| Compound | Case | Functional | Remark | q_Bader(attacked B) [e] | Bader charge q(O) of the leaving atom [e] | Bader effective charge of the O atom originating from the molecule [e] | Transferred-H Bader charge [e] |
|---|---|---|---|---|---|---|---|
| BPSG (Si28B6P4O75 model, Si:B:P = 14:3:2) | reaction B-O + CH3OH → B-OCH3 + H-O of one molecule with one B-O bond, product structure for a typical bond of length 1.35 Å, where the B under attack has 3 O neighbors and the departing O has 1 B and 1 Si, at 149° to the bond | r2SCAN+rVV10 | the glass is a bond-switching model; the attacked bond doesn't fully break | 2.45 | -1.53 | -1.38 | 0.72 |